First-principles data

Compound & Case & Method & Remark & Height of the monolayer's topmost atom above that of the uncoated surface, excluding hydrogen atoms [Å] \\
\hline
hydroxylated α-quartz SiO$_{2}$(0001) (9.7 geminal silanols/nm²) & ordered monolayer of the aminosilane C10H17NSi (O-H* + R-SiMe2(NMe2) → O-SiMe2R* + HNMe2, R = phenyl), 3.25 molecules per nm², 2 per cell & rev-vdW-DF2 & this kind of calculation missed its lab check; includes a rearrangement of the surface & 5.9 \\
clean W(110) single-crystal surface & ordered monolayer of the phosphonic acid C4H11O3P (R-PO(OH)2 → RPO3* + H2, R = butyl), 3.54 molecules per nm², 1 per cell & rev-vdW-DF2 & this kind of calculation missed its lab check & 5.9 \\
bare α-Al2O3(0001) & ordered monolayer of the phosphonic acid C4H11O3P (R-PO(OH)2 → RPO3H* + H*, R = butyl, H* on a surface anion), 5.11 molecules per nm², 1 per cell & rev-vdW-DF2 & this kind of calculation missed its lab check; protons moved, so the layer isn't quite the equation's product; includes a rearrangement of the surface & 7.3 \\
clean Mo(110) single-crystal surface & ordered monolayer of the sulfonic acid C18H38O3S (R-SO3H → RSO3* + ½ H2, R = octadecyl), 3.58 molecules per nm², 1 per cell & rev-vdW-DF2 & this kind of calculation missed its lab check & 17.5 \\
clean Ru(0001) single-crystal surface & ordered monolayer of the phosphonic acid C4H11O3P (R-PO(OH)2 → RPO3* + H2, R = butyl), 3.97 molecules per nm², 1 per cell & rev-vdW-DF2 & this kind of calculation missed its lab check & 6.8 \\
clean Cu(111) single-crystal surface & ordered monolayer of the thiol C8H18S (R-SH → RS* + ½ H2, R = octyl), 3.64 molecules per nm², 1 per cell & rev-vdW-DF2 & this kind of calculation missed its lab check; without the metal adatoms that real thiolates bind & 8.2 \\
bare monoclinic HfO2(001) & ordered monolayer of the phosphonic acid C4H11O3P (R-PO(OH)2 → RPO3H* + H*, R = butyl, H* on a surface anion), 2.53 molecules per nm², 2 per cell & rev-vdW-DF2 & this kind of calculation missed its lab check; protons moved, so the layer isn't quite the equation's product; includes a rearrangement of the surface & 4.8 \\
bare Ta(110) & ordered monolayer of the thiol C12H26S (R-SH → RS* + ½ H2, R = dodecyl), 5.21 molecules per nm², 2 per cell & rev-vdW-DF2 & this kind of calculation missed its lab check & 15.9 \\
bare TiN(100) & ordered monolayer of the thiol C18H38S (R-SH → RS* + ½ H2, R = octadecyl), 3.2 molecules per nm², 2 per cell & rev-vdW-DF2 & this kind of calculation missed its lab check & 14.7 \\